[r²SCAN] ordered MoIn0.5Ga0.5O3 (#6): density = 6.068 g/cm³, mean distance to the nearest neighbour = 1.984 Å, lattice constant a = 5.283 Å, lattice constant b = 3.215 Å, lattice constant c = 7.651 Å, β of the conventional cell = 95.90 °
[HSE] strontium hafnate (SrHfO3) (#167): computed band gap = 5.8 eV [experimental value: SrHfO3 (cubic perovskite, Pm-3m): band gap = 6.1 eV]
[HSE] ordered Mg0.5Zn0.5Se (#160), at 1.5 GPa: computed band gap = 2.9 eV
[PET-OMat-S (machine-learned potential)] Zr4Mo4Al3Ga (Amm2): lowest optical phonon at the zone centre (negative if imaginary) = 52.97 cm⁻¹
[DFT-LDA] InAlS2 (C2/m): volume = 24 Å³ per atom
[BEEF-vdW] RuNi2Ge4 (#166): formation energy = -0.1 eV per atom
[PET-MAD-S 1.6 (machine-learned potential)] RuIr3 (#65): volume = 14 Å³ per atom
[MACE-MPA-0 (machine-learned potential)] MnNi5 (#65) (remark: without LO-TO splitting): highest zone-center phonon frequency = 250 cm⁻¹
[r²SCAN] enargite-type copper thiophosphate, (010) in-plane biaxial strain of -1.5% (remark: without LO-TO splitting): highest zone-center phonon frequency = 508 cm⁻¹ [experimental value: unstrained Cu3PS4 (Pmn21): highest zone-centre phonon = 539 cm⁻¹ (298 K, A' mode, IR and Raman)]
[r2SCAN+rVV10] CoNi2Ga (#123): computed band gap = 0.0 eV
[HSE] Gd3Pd5RhIn3 (#44): density of states within about 0.4 eV of the Fermi level = 0.477 states/eV per atom, spin polarisation near the Fermi level = 2.12 %, largest spin moment on one atom = 7.117 μB, energy of mixing from GdPd2In and GdRh2In in the Fm-3m structure = 17.29 meV/atom
[HSE] Sc2SiO2 (I4/mmm): density of states within about 0.4 eV of the Fermi level = 0.160 states/eV per atom